First-principles data

Within rVV10, Bi2Se3 (bismuth triselenide) (C2/m) is found to have a frequency of the highest optical mode at Γ in the computed cell of 169.3 cm^-1.
Within DFT (r2SCAN), AlNbO4 (I-4m2) is found to have a frequency of the highest optical mode at Γ in the computed cell of 930.9 cm^-1.
Within PET-OMat-S+D3(BJ) (machine-learned potential), Rb2P3N3 (Fmmm) (remark: doubtful: it relaxed to a cell whose proportions differ from the given one's by over 8%) is found to have a frequency of the highest optical mode at Γ in the computed cell of 1348 cm^-1 and an energy relative to the composition-weighted average of RbN3 and RbP3 in their I4/mcm forms of 132.2 meV atom⁻¹.
cubic zirconium oxide was studied in DFT (r2SCAN), where its frequency of the highest optical mode at Γ in the computed cell equals 691.1 cm^-1.
Within DFT (r2SCAN), AgInAl3 (I4mm) is found to have a frequency of the highest optical mode at Γ in the computed cell of 366.1 cm^-1.
Within MACE-MPA-0 (machine-learned potential), Pt4PdAu (P2/m) is found to have a frequency of the highest optical mode at Γ in the computed cell of 185.8 cm^-1 and an energy relative to the composition-weighted average of Pt2Pd and Pt2Au in their I4/mmm forms of -3.701 meV atom⁻¹.
Within HSE06+D3(BJ), YBiSe2F2 (Pm) is found to have a frequency of the highest optical mode at Γ in the computed cell of 380.5 cm^-1 and an energy relative to the composition-weighted average of BiSeF and YSeF in their P3m1 forms of -13.75 meV atom⁻¹.
KLu2F7 (Cmmm) was studied in DFT (PBEsol), where its frequency of the highest optical mode at Γ in the computed cell equals 522.2 cm^-1.
TaNbGa2 (Pm) was studied in PET-MAD-S 1.6 (machine-learned potential), where its frequency of the highest optical mode at Γ in the computed cell equals 295.1 cm^-1 and its energy relative to the composition-weighted average of NbGa and TaGa in their Cmcm forms equals 0.120 meV atom⁻¹.
Within hybrid DFT (HSE06), Ag2Al2STeSe2 (C2) is found to have a frequency of the highest optical mode at Γ in the computed cell of 412.8 cm^-1 and an energy relative to the composition-weighted average of Ag2Al2STe3 and Ag2Al2SSe3 in their C2 forms of 5.975 meV atom⁻¹.
Within DFT (r2SCAN), Mg2CdSe3 (Cc) is found to have a frequency of the highest optical mode at Γ in the computed cell of 297.8 cm^-1.
Within DFT (LDA), Cd2Si2AsSb3 (C2) is found to have a frequency of the highest optical mode at Γ in the computed cell of 356.6 cm^-1.
Within hybrid DFT (HSE06), Cu2Ge3O8 (C2/m) (remark: not the ground state) is found to have a frequency of the highest optical mode at Γ in the computed cell of 751.2 cm^-1.
Within MACE-MPA-0 (machine-learned potential), CdMg4STe4 (Imm2) is found to have a frequency of the highest optical mode at Γ in the computed cell of 312.5 cm^-1.
Within HSE06+D3(BJ), Y2In2Se3S3 (Cm) is found to have a frequency of the highest optical mode at Γ in the computed cell of 369.4 cm^-1 and an energy relative to the composition-weighted average of YInSe3 and YInS3 in their P3m1 forms of 3.936 meV atom⁻¹.
Within hybrid DFT (HSE06), NbMnAl2 (Imm2) is found to have a frequency of the highest optical mode at Γ in the computed cell of 411.3 cm^-1.
Within DFT (r2SCAN), BaCdAu2Zn (F222) is found to have a frequency of the highest optical mode at Γ in the computed cell of 139.6 cm^-1.
InBiS2 (C2/m) (at 4 GPa) was studied in SevenNet-l3i5 (machine-learned potential) (remark: doubtful), where its frequency of the highest optical mode at Γ in the computed cell equals 393.5 cm^-1.
SrGe2Cl6 (C2/m) was studied in rVV10, where its frequency of the highest optical mode at Γ in the computed cell equals 230.3 cm^-1.
Within DFT (r2SCAN), MgZnS2 (Cm) is found to have a frequency of the highest optical mode at Γ in the computed cell of 360.0 cm^-1.
Ba2PbSiSe6 (C2) was studied in DFT (PBEsol), where its frequency of the highest optical mode at Γ in the computed cell equals 438.5 cm^-1.
Within rigid-ion Morse (force field), Zn2Sn2GeO8 (C2) is found to have a frequency of the highest optical mode at Γ in the computed cell of 818.0 cm^-1.
LaYO2Se (I4mm) was studied in r²SCAN+D3(BJ), where its frequency of the highest optical mode at Γ in the computed cell equals 601.7 cm^-1.
Cd6Te5Se (Cm) was studied in hybrid DFT (HSE06), where its frequency of the highest optical mode at Γ in the computed cell equals 171.8 cm^-1 and its energy relative to the composition-weighted average of CdSe and CdTe in their R3m forms equals 8.407 meV atom⁻¹.
Within optB88-vdW, BiSbSe3 (P2/m) is found to have a frequency of the highest optical mode at Γ in the computed cell of 186.4 cm^-1 and an energy relative to the composition-weighted average of Bi2Se3 and Sb2Se3 in their R-3m forms of 1.450 meV atom⁻¹.
Within PET-MAD-S 1.6 (machine-learned potential), MgHgIrCu3 (R3m) is found to have a frequency of the highest optical mode at Γ in the computed cell of 320.8 cm^-1 and an energy relative to the composition-weighted average of Mg2IrCu3 and Hg2IrCu3 in their R-3m forms of -39.95 meV atom⁻¹.
Within DFT (r2SCAN), Cs3Rb3ZnHg2Te3 (Imm2) is found to have a frequency of the highest optical mode at Γ in the computed cell of 79.08 cm^-1 and an energy relative to the composition-weighted average of CsRbHgTe and CsRbZnTe in their F-43m forms of 0.002 meV atom⁻¹.
Within r²SCAN+D3(BJ), WSTe (Pm) is found to have a frequency of the highest optical mode at Γ in the computed cell of 399.8 cm^-1.
Within DFT (r2SCAN), Cs3RbAuBr3 (Amm2) is found to have a frequency of the highest optical mode at Γ in the computed cell of 85.60 cm^-1 and an energy relative to the composition-weighted average of Cs4AuBr3 and Rb4AuBr3 in their Cmmm forms of 4.252 meV atom⁻¹.
VCu3 (I4/mmm) was studied in MACE-MPA-0 (machine-learned potential), where its frequency of the highest optical mode at Γ in the computed cell equals 235.1 cm^-1.
Within DFT (r2SCAN), Be3CdSe4 (P-43m) is found to have a frequency of the highest optical mode at Γ in the computed cell of 520.3 cm^-1 and an energy relative to the composition-weighted average of BeSe and CdSe in their F-43m forms of 89.15 meV atom⁻¹.
MgK2ZnH5F (I4mm) was studied in hybrid DFT (HSE06), where its frequency of the highest optical mode at Γ in the computed cell equals 1407 cm^-1.